We ran PET-MAD-S 1.6 (machine-learned potential) on MgZnS₂ (Pmc2₁) and found that its formation energy is -1.34 eV/atom.
We ran MACE-MPA-0 (machine-learned potential) on MgLu₂Zn (Fm3̄m) and found that its formation energy is -0.16 eV/atom.
We ran r²SCAN on PtAuAg2 (P-6m2) and found that its formation energy is -0.06 eV/atom.
When Au₂Sb (P6₃/mmc) is calculated with LDA, the formation energy is 0.00 eV/atom.
We ran HSE on Heusler MnNi₂Sb and found that its formation energy is -0.33 eV/atom.
We ran LDA on La2Ag2ZnHgGa4 (C222) and found that its formation energy is -0.52 eV/atom.
When Au₂Hg₂Sc₂TeS₅ (P1) is calculated with vdW-DF-cx (remark: doubtful: it includes the strain energy of another functional's geometry), the formation energy is -0.77 eV/atom.
We ran r²SCAN on Rb₅CuO₂Te (P4/mmm) and found that its formation energy is -1.19 eV/atom.
We ran LDA on Mg₃ZnO₄ (P4/mmm) (remark: doubtful: it includes the strain energy of another functional's geometry) and found that its formation energy is -2.69 eV/atom.
When LaNbO₄ (Cmc2₁) is calculated with MACE-MPA-0 (machine-learned potential), the formation energy is -3.24 eV/atom.
When PbSn₅Se₆ (C2/m) is calculated with r²SCAN, the formation energy is -0.45 eV/atom.
When Cs₂BaPtO₄ (I4̄m2) is calculated with HSE, the formation energy is -1.22 eV/atom.
When Y₆Pd₂Li₃Ag (I4mm) is calculated with BEEF-vdW, the formation energy is -0.29 eV/atom.
We ran HSE on Mg2LaNbO6 (I4/m) and found that its formation energy is -2.45 eV/atom.
When RbCs₂K₂F₅ (C2/m) is calculated with r²SCAN, the formation energy is -2.87 eV/atom.
We ran HSE on SrCaPb₂O₆ (Pmc2₁) and found that its formation energy is -1.71 eV/atom.
When In8P3As4Sb (Pm) is calculated with r²SCAN, the formation energy is -0.34 eV/atom.
When PbF₃ (Fm3̄m) is calculated with MS2 (remark: doubtful: it includes the strain energy of another functional's geometry), the formation energy is -2.09 eV/atom.
We ran r²SCAN+rVV10 on cubic CdO2 (Pa-3) and found that its formation energy is -0.72 eV/atom.
When ZrTi₅Zn₂In₄ (I4mm) is calculated with GGA-PBEsol, the formation energy is -0.23 eV/atom.
When MoSi2-type Ti₂Zn (I4/mmm) is calculated with RPA@r²SCAN, the formation energy is -0.17 eV/atom.
When LaBiAl2O6 (R3) is calculated with WC (remark: doubtful: it includes the strain energy of another functional's geometry), the formation energy is -2.77 eV/atom.
When In₂Ge₂ScGaSe₆ (C2) is calculated with TM (remark: doubtful: it includes the strain energy of another functional's geometry), the formation energy is -0.56 eV/atom.
When Ta2CN (Cmc21) is calculated with OFR2, the formation energy is -0.87 eV/atom.
When MgZnCdSnSe₄ (I4̄) is calculated with r²SCAN, the formation energy is -0.75 eV/atom.
We ran r²SCAN+rVV10 on Li₂HfCl₆ (R3̄) and found that its formation energy is -2.18 eV/atom.
We ran PET-MAD-S 1.6 (machine-learned potential) on LaMgAg2In2 (P-3m1) and found that its formation energy is -0.40 eV/atom.
When CuGa3P2Te2 (P-4m2) is calculated with AM05, the formation energy is -0.29 eV/atom.
When RbLi₂As (R3̄m) is calculated with MACE-MPA-0 (machine-learned potential), the formation energy is -0.58 eV/atom.
When VW₂N₃ (R32) is calculated with MS-PBEl, the formation energy is -0.38 eV/atom.
We ran PET-OMAD-S (machine-learned potential) on Hf₂N₂S (P3̄m1) and found that its formation energy is -1.88 eV/atom.
When Ta₂WSnSe₈ (P3m1) is calculated with LDA (remark: doubtful: it includes the strain energy of another functional's geometry), the formation energy is -0.52 eV/atom.